Within transition-state theory on r2SCAN-D4//PBE0-D3(BJ), the gas-phase reaction W(NEtMe)5 → WH(NEtMe)4 + MeN=CHMe (remark: not checked against measurements; the saddle lies below the separated products) is found to have a decadic logarithm of k∞ in s⁻¹ at a temperature of 200 °C of 1.0, a decadic logarithm of k∞ in s⁻¹ at a temperature of 300 °C of 3.1 and a decadic logarithm of k∞ in s⁻¹ at a temperature of 400 °C of 4.6.
Within r2SCAN+rVV10, an isolated slab with 5 metal-atom layers built from bulk ferroelectric Pca21 Hf0.5Zr0.5O2 in the (111) orientation (polar axis: c, ordering: alternate Hf and Zr planes, adsorbate loading per face: 3 H2O per 45 Å²) (remark: not checked against measurements) is found to have a mean cation–anion bond length in cation layer 1 (numbered from the positively polarized face) of 2.120 Å, a mean cation–anion bond length in cation layer 2 (numbered from the positively polarized face) of 2.125 Å, a mean cation–anion bond length in cation layer 3 (numbered from the positively polarized face) of 2.130 Å, a mean cation–anion bond length in cation layer 4 (numbered from the positively polarized face) of 2.128 Å and a mean cation–anion bond length in cation layer 5 (numbered from the positively polarized face) of 2.135 Å.
Within ωB97M-V//ωB97X-D3(BJ), the gas-phase dissociative ionization e⁻ + Ta(NtBu)Br → Ta(NtBu)⁺ + Br + 2 e⁻ (remark: not checked against measurements; a ground state's spin is unsure; spin-contaminated) is found to have a thermodynamic threshold (T = 0 K) of 10.68 eV.
Heusler LiAg2In (Fm-3m, #225) was studied in PBEsol + Boltzmann transport (remark: the same calculation in r2SCAN missed its lab check), where its ρ_ph(295 K) equals 6.86 μΩ-cm, its ρ_ph(373 K) equals 8.76 μΩ-cm and its ρ_ph(673 K) equals 16.0 μΩ-cm.